r2SCAN meta-GGA gives ordered Ba0.5Sr0.5PbO3 (space group Pmn2_1) a formation enthalpy of -1.92 eV atom⁻¹.

r2SCAN+U predicts that MoYBa2O6 (space group C2/m) has a formation enthalpy of -3.09 eV atom⁻¹.

r2SCAN+D4 predicts that Li2Te7 (space group P-3m1) has a formation enthalpy of -0.28 eV atom⁻¹.

r2SCAN meta-GGA gives Ba3Nb2O8 (space group R-3) a formation enthalpy of -3.16 eV atom⁻¹.

r2SCANh predicts that InCu5Si2Se8 (space group P1) has a formation enthalpy of -0.44 eV atom⁻¹.

r2SCAN meta-GGA predicts that Mn2Nd2O7 (space group Fd-3m) has a formation enthalpy of -2.79 eV atom⁻¹.

r2SCAN meta-GGA gives BeZrSi (space group P6_3/mmc) a formation enthalpy of -0.79 eV atom⁻¹.

r2SCAN meta-GGA gives ZnCu2SiTe3S (space group Cm) a formation enthalpy of -0.31 eV atom⁻¹.

r2SCAN meta-GGA gives SnZnMo4B4 (space group C222) a formation enthalpy of -0.30 eV atom⁻¹.

r2SCAN meta-GGA predicts that ThAuN (space group P4/nmm) has a formation enthalpy of -1.43 eV atom⁻¹.

r2SCAN+rVV10 gives ZrLu2CaTe6 (space group Fdd2) a formation enthalpy of -1.43 eV atom⁻¹.

HSE06 hybrid DFT predicts that BaMg3Ga2Ge2O10Cl2 (space group P-1) has a formation enthalpy of -2.14 eV atom⁻¹.

r2SCAN meta-GGA gives Al9Mn3Sc2 (space group Cmcm) a formation enthalpy of -0.34 eV atom⁻¹.

r2SCAN meta-GGA predicts that PdFeP (space group P-62m) has a formation enthalpy of -0.39 eV atom⁻¹.

r2SCAN meta-GGA gives ReLu2Si3 (space group P6_3/mmc) a formation enthalpy of -0.59 eV atom⁻¹.

r2SCAN meta-GGA predicts that Ta15C13 (space group Immm) has a formation enthalpy of -0.67 eV atom⁻¹.

r2SCAN meta-GGA predicts that X1-La2SiO5 has a formation enthalpy of -3.61 eV atom⁻¹.

r2SCAN+rVV10 gives ordered Hg0.375Cd0.625P2 (space group P1) a formation enthalpy of -0.09 eV atom⁻¹.

r2SCAN meta-GGA gives LiSc2Te4 (space group R-3m) a formation enthalpy of -1.23 eV atom⁻¹.

r2SCAN meta-GGA gives Sr2LuCu4O8 (space group Cmmm) a formation enthalpy of -1.90 eV atom⁻¹.

r2SCAN meta-GGA gives BaLaLuReSiO3 (space group P4/nmm) a formation enthalpy of -2.44 eV atom⁻¹.

r2SCAN+rVV10 gives Co3ZrMgCaNaSi3 (space group P4mm) a formation enthalpy of -0.51 eV atom⁻¹.

r2SCAN meta-GGA predicts that VNd7O4Se8 (space group Pbam) has a formation enthalpy of -2.62 eV atom⁻¹.

r2SCAN meta-GGA predicts that Co11Fe7 (space group P4/mmm) has a formation enthalpy of -0.17 eV atom⁻¹.